DFT results

crystal  space group  system  functional  remark  result
non-crystalline In–Ga–Zn oxide with [In]:[Ga]:[Zn] = 5:1:6  -  O atom (neighbours Zn at 1.96 Å (which has 3 O), Zn at 1.97 Å (4 O), In at 2.11 Å (5 O), In at 2.16 Å (5 O); 2.71 Å from the defect) at an O vacancy (charge 0; the missing O was bonded to 2 In and 2 Zn; nearest metals Zn at 1.7 Å, In at 1.8 Å, In at 2.0 Å, Zn at 2.4 Å and Zn at 3.1 Å)  r2SCAN with a full core hole  such values missed their lab check; a learned potential made the glass  E_onset(with defect) − E_onset(without defect) for the same atom's O K-edge absorption 0.00 eV; E_centroid(with defect) − E_centroid(without defect) for the same atom's O K-edge absorption -0.08 eV
α-quartz SiO2  P3221  F on O's site next to Ge on Si's site, charge 0, C1 symmetry, atom: the defect's F, with 1 Si as neighbours  r2SCAN meta-GGA  -  on-site force constant along the stiffest axis (all other atoms fixed) 37.5 eV/Å²; second-largest eigenvalue of the single-atom Hessian (all other atoms frozen) 4.00 eV/Å²; minimum principal value of the onsite force-constant tensor Φ_ii (all other atoms clamped) 3.44 eV/Å²
gaseous BF3(SMe2)  -  name: (dimethyl sulfide)trifluoroboron  ωB97X-D3(BJ)  -  Hirshfeld charge on B 0.23 e; Hirshfeld charge on each F atom -0.20 e; Hirshfeld charge on the dimethyl sulfide ligand 0.37 e
otherwise pristine InP(001)-2×4 in the mixed-dimer model  -  reaction C2H5* + H* → C2H6(g) (recombinative desorption) at the two atoms of one dimer (In-C2H5 and P-H), 2.77 nm² cell  ωB97M-V//r2SCAN+rVV10  r2SCAN+rVV10 missed its lab check on barriers; a higher saddle may lie on the way; the surface rearranged as it relaxed  activation energy 1.77 eV; reverse activation energy from the adsorbed products 2.04 eV
gas-phase reaction ZnH(OH) → Zn + H2O  -  -  PBE0-D3(BJ)  not checked against measurements  heat of reaction at 298 K (ΔH, negative if exothermic) 25.6 kJ mol⁻¹; reaction entropy at 298 K and 1 bar 99 J/(mol K)
substitutional Ag at the Ti site 1.3 Å below the Al-terminated γ-TiAl(110) surface  -  indices of the four-atom cell  BEEF-vdW on rescaled rev-vdW-DF2 geometries  the same calculation in rev-vdW-DF2 missed its lab check on pure metals  substitution energy E_sub (Ag on the Ti site, elemental solid reference states) 0.74 eV; ΔE_seg (this site minus the equivalent site at 4.2 Å depth) -0.24 eV
cubic Ag  #225  In-Rh pair (In on Ag's site and Rh on Ag's site), 108-site supercell, 2.74 Å apart, on lattice sites 2.90 Å apart, sharing 4 host neighbours  r2SCAN meta-GGA  -  shortest rhodium-silver distance 2.87 angstrom; displacement of Rh from the ideal lattice site 0.04 angstrom
gaseous SnMe3(tBu)  -  -  PBE0-D3(BJ)  -  d_min(Sn-C), central atom to ligand 2.152 angstrom; maximum centre–ligand Sn–C bond distance 2.182 angstrom; q(Sn) of the central atom, IAO 1.14 e; net Bader charge on the Sn center 1.58 e
dissociation of [Al(H₂O)₆]³⁺ into [Al(OH)(H₂O)₅]²⁺ and H⁺ in water  -  -  PBE0-D3(BJ)/SMD//B3LYP-D4 with 12 explicit outer waters  the same calculation in ωB97M-V/SMD missed its lab check; the method's mean absolute error on like measurements is 2.2 log units  pK_a at 25 °C 2.7
decomposition of surface-bound MoO₂I₂ to surface-bound MoO₂I and I on Mo(110) with 23.2 coadsorbed B atoms per nm²  -  1.12 nm² cell  optB88-vdW//rev-vdW-DF2  the same calculation in rev-vdW-DF2 missed its lab check on clean surfaces' barriers; the path may rise further; only an estimate, as no saddle converged  activation energy from the adsorbed reactant 0.15 eV; TS energy vs. gas-phase reactant -1.57 eV
Ge on Ru's site in amorphous Ru50Ta50  -  mean over sites  RPBE on r2SCAN geometries  the same calculation in r2SCAN missed its lab check; a learned potential made the glass; only 1 site gave a value; sites were chosen for an easy hop of the host's atom  activation energy offset from ruthenium self-diffusion by vacancy hopping (migration energy difference minus vacancy binding energy) -0.37 eV
the aqueous reaction HCl + In(OH)2(OIn(OH)2(H2O))(H2O) → InCl(OH)2(H2O) + In(OH)3(H2O)  -  undissociated molecules at 1 mol/L in pure water, no explicit solvent  LC-ωPBE-D3(BJ)/SMD//B3LYP-D4  checked against only a few measurements  Gibbs free energy of reaction at 25 °C -55.4 kJ mol⁻¹
Ta(CH₃NCH₂)* dissociation to Ta* + CH₃NCH₂* over Si-terminated TaSi₂(10-12)  -  -  harmonic transition-state theory on RPBE//rev-vdW-DF2  -  log₁₀ of the forward rate constant k_f (s⁻¹) at 200 °C -10.1; log₁₀ of the forward rate constant k_f (s⁻¹) at 300 °C -6.2; log₁₀ of the forward rate constant k_f (s⁻¹) at 400 °C -3.4; log10(k_rev/s⁻¹) at 300 °C, per site at unit coverages 4.5
TiN(100) (clean surface)  -  C atom (bonded to 2 H and 2 C) of intact adsorbed Si(nPr)Cl3, coverage 0.86 per nm²  RPBE ΔSCF on r2SCAN+rVV10 geometries  its lab check passed, but had no case like this; at best metastable, as a reacted form is lower; a bond of the surface opens; the hole is probably overscreened in this small cell  binding energy E_b of the carbon 1s level with respect to the Fermi energy after calibration to one experimental line 285.83 eV
non-crystalline In–Ga–Zn oxide with [In]:[Ga]:[Zn] = 5:1:3  -  O atom (bonded to 1 In, 1 Ga and 1 Zn; 3.03 Å from the defect) at interstitial H (charge -1; as H on metal; nearest metals In at 1.8 Å, In at 2.3 Å, In at 2.4 Å, Zn at 2.7 Å and In at 3.4 Å)  r2SCAN meta-GGA  not checked against measurements; a learned potential made the glass; usually not the lowest form at this charge; includes a lasting rearrangement of the glass; without the cell's charged background, about 0.2 eV higher per unit of positive charge; with the core hole its sign may differ  O 1s binding energy shift without final-state effects, relative to the O average in the defect-free film -0.68 eV; ΔE_B(O 1s, initial state) with respect to the same site in the defect-free cell -0.04 eV
β-Si3N4(0001) with 6.0 NH2 and 6.0 NH per nm²  -  reaction N-AlMe2* + NH3 + NH3 → N-AlMe(NH2)* + CH4 + NH3 (co-reactant's ligand exchange; following N-H* + AlMe3 → N-AlMe2* + CH4; the grafted Al is bonded to one N and two NH2 of the surface), 1.50 nm² cell  HSE06-D3(BJ)//r2SCAN+rVV10  r2SCAN+rVV10 missed its lab check on barriers; other bonds change too  reverse activation energy from the adsorbed products 1.80 eV
surface reaction cyclo[CH(SiI)CHCHCHCH]* → cyclo[CH(Si)CHCHCHCH]* + I* over the Si-terminated (111) plane of CoSi₂  -  -  rev-vdW-DF2  this method missed its lab check  activation energy from the adsorbed reactant 0.33 eV
rutile TiO2 with 2 Ta for Ti and 2 N for O in 8 formula units  -  lowest arrangement found, stress-free, space group P1, the ideal rutile cell's axes a ≤ b, single domain at 0 K and fixed strain  DFT-LDA  the same calculation in r2SCAN+rVV10 missed its lab check; undoped rutile TiO2 comes out much too soft  large-signal permittivity along b over ±1 MV/cm 132; ΔP_b at 1 MV/cm (stiffer polarity) 10.86 μC cm⁻²; stored energy density U under an electric field of 1 MV/cm in the less polarizable sense along b 5.16 J/cm³; induced polarisation along the b axis at 1 MV/cm (softer polarity) 12.28 μC cm⁻²; charged energy density for a b-axis field of 1 MV/cm with the dielectrically softer polarity 6.03 J/cm³
the reaction HI* → H* + I* on Al-terminated θ-CuAl2(001) precovered with 13.7 O per nm²  -  1.46 nm² cell  r2SCAN+rVV10//rev-vdW-DF2  the same calculation in rev-vdW-DF2 missed its lab check on clean surfaces' barriers; the layer has a lower arrangement that the search missed; the barrier may be far too high, as the path may not begin at the reactant's lowest pose; the saddle has no imaginary mode on a rigid slab; the surface itself rearranges; counts from the reactant's rearranged layer; the top may be too high, as its layer is in a higher form than the reactant's; may include a further rebuilding of the surface; the saddle is mainly another motion than the bond's breaking  TS energy vs. gas-phase reactant 0.97 eV
4H-SiC(0001), with one OH on each top Si atom  -  band of the bend of OH bonded to Si (2 modes per cell) at the reacting site after the step O-H* + SiMe3(NMe2) → O-SiMe3* + HNMe2, 1.0 nm² cell  DFT (PBEsol)  not checked against measurements; an idealized termination; the product may have lower forms; rough, from few k-points  total in-plane IR intensity per cell (both components added) 160 km/mol
amorphous InGaZnO₄  -  O atom (of a hydroxyl; neighbours Ga at 1.87 Å (which has 5 O), In at 2.09 Å (6 O); H at 0.995 Å; 1.0 Å from the defect) at an O vacancy holding two H (charge +2; as one H on metal and a hydroxyl; the missing O was bonded to 2 In, 1 Ga and 1 Zn; nearest metals In at 2.0 Å, Zn at 2.1 Å, Ga at 2.3 Å, In at 2.8 Å and Zn at 3.2 Å)  HSE06 on r2SCAN geometries  such values missed their lab check; a learned potential made the glass  nuclear quadrupole coupling constant C_Q of ¹⁷O 6.14 MHz; electric field gradient asymmetry parameter 0.59
reaction Al(CH3)2* + CuI* → Al(CH3)2I* + Cu* on Cu(111)  -  -  rev-vdW-DF2  the saddle is only one stage's, and another may be higher; DFT didn't follow the whole path  d_TS(Cu-I), breaking bond 3.54 angstrom; Al-I bond length in the transition state (forming bond) 2.96 angstrom; absolute value of the transition-state imaginary frequency, frozen slab 21 cm-1; Q_ads^TS (Bader, net) 0.19 e; zero-point energy correction to the forward activation energy 0.01 eV
outward O diffusion at Rh(111)  -  the most weakly bound atom of an adsorbed layer of 10.6 O atoms/nm² (6 per cell), with the others left on the surface, from its most stable site 2.15 to 4.3 Å deep to that up to 2.15 Å deep  RPBE + harmonic transition-state theory on rescaled rev-vdW-DF2 geometries and vibrations  not checked against measurements  log₁₀(k/s⁻¹) at 200 °C -1.1; log₁₀(k/s⁻¹) at 300 °C 1.4; log₁₀(k/s⁻¹) at 400 °C 3.1
CNH2 adsorbed on Si-terminated TiSi(210) (axes b < c < a)  -  -  r2SCAN+rVV10//rev-vdW-DF2  the same calculation in rev-vdW-DF2 missed its lab check  formation energy taking CH₄(g), NH₃(g) and H₂(g) as reference states 1.43 eV